First-principles data

When hexagonal Ag₅Sn (space group P6̄2m) is calculated with HSE06, the B0 is 84 GPa. When Rh8PdPt (space group P4/m) is calculated with r2SCAN+SOC, the mean atomic volume is 14 A^3/atom. When Sn6SSeTe4 (space group P3m1) (on the lattice of Ge6SSeTe4) is calculated with HLE17 (remark: doubtful), the electronic DOS in a window of about ±0.4 eV centered on the Fermi energy is 0.081 states/eV per atom. We ran PBEsol on rhombohedral TaMo₂N₃ (space group R32) and found that its ΔEf is -0.8 eV atom⁻¹. When tetragonal ordered Hf₀.₅Zr₁.₅Hg (space group P4mm) is calculated with MS-B86bl, the ΔEf is -0.3 eV atom⁻¹. We ran PET-OMAD-S (machine-learned potential) on CsRbAu2 (space group P4/mmm) and found that its single-crystal elastic constant C44 is 10.66 GPa, its ν_VRH is 0.275, its longitudinal wave speed cL in a polycrystal is 1.924 km s⁻¹, its shear sound speed (polycrystalline) is 1.071 km s⁻¹ and its Debye temperature ΘD from the average sound velocity is 109.3 K. When Ba2Nb2O7 (space group C2/m) (-3% uniaxial strain along [010]) is calculated with PBEsol, the computed bandgap is 4.4 eV. When monoclinic Sr₄BeCdP₂As₂ (space group Pm) is calculated with HSE06, the computed bandgap is 1.0 eV. We ran PBEsol on trigonal WTiSi₃C₅ (space group P3m1) and found that its mean atomic volume is 11 A^3/atom. We ran r2SCAN+SOC on tetragonal ordered Sr₀.₈Ca₀.₂Te (space group I4/mmm) and found that its direction-averaged hole mass mh (harmonic mean) is 0.343 m0. We ran r2SCAN on KHI2 (space group I4/mcm) (+3% biaxial strain in the (001) plane) and found that its strain along the (001) plane normal is -2.170 %. When monoclinic La₃YTe₄F₄ (space group P2/m) is calculated with HSE06, the ΔEf is -2.8 eV atom⁻¹. When CsCl-type CoSi (-1.5% biaxial strain in the (001) plane) is calculated with PET-OMat-S (machine-learned potential), the lowest q = 0 optical phonon frequency ν_opt (minus sign if imaginary) is 259.0 cm^-1. When wurtzite InBi is calculated with PBEsol, the B0 is 36 GPa. We ran WC on monoclinic ordered Sr₀.₅Ca₀.₅N₂ (space group C2) (+1% uniaxial strain along [010]) and found that its computed bandgap is 0.0 eV. We ran LDA on monoclinic Bi₃SbS₃Te₃ (space group Pm) (remark: doubtful: it includes the strain energy of another functional's geometry) and found that its ΔEf is -0.3 eV atom⁻¹. We ran PET-OMat-S (machine-learned potential) on tetragonal Hf₃Zn₂Ga (space group P4/mmm) and found that its B0 is 107 GPa. We ran PBEsol on BaBiAsO6 (space group P312) and found that its lowest q = 0 optical phonon frequency ν_opt (minus sign if imaginary) is 89.58 cm^-1, its ε∞ (isotropic average) is 4.221, its static refractive index n(0) averaged over directions is 2.054 and its birefringence (ne − no) is -0.328. We ran MACE-MPA-0 (machine-learned potential) on monoclinic AgBiO₂ (space group C2/m) and found that its ΔEf is -0.9 eV atom⁻¹. We ran optB88-vdW on orthorhombic TiV₂Ru (space group Immm) and found that its mean atomic volume is 14 A^3/atom. When tetragonal Hf₂MoCu (space group P4/mmm) is calculated with r2SCAN, the theoretical density is 12.23 g/cc, the average nearest-neighbour interatomic distance is 2.830 Å, the a-axis length is 3.328 Å, the c is 6.334 Å and the average nearest-neighbor distance at the 14-coordinate Cu site is 3.032 Å. When trigonal LaAl₂Si₂ (space group P3̄m1) is calculated with r2SCAN, the a-axis length is 4.226 Å, the c is 7.044 Å, the theoretical density is 3.796 g/cc, the average nearest-neighbour interatomic distance is 2.641 Å, the shortest Si–neighbor distance in the first coordination shell is 2.522 Å and the longest Si–neighbour distance in the first coordination sphere is 2.533 Å. When hexagonal Ti₂ZrMoN₄ (space group P6̄m2) is calculated with HSE12+SOC, the computed bandgap is 0.0 eV. We ran HSE06 on hexagonal TaAu₂ (space group P6₃/mmc) and found that its single-crystal elastic constant C33 is 323.0 GPa, its single-crystal elastic constant C44 is 36.29 GPa, its ν_VRH is 0.384, its longitudinal wave speed cL in a polycrystal is 3.852 km s⁻¹, its shear sound speed (polycrystalline) is 1.670 km s⁻¹ and its Debye temperature ΘD from the average sound velocity is 216.2 K.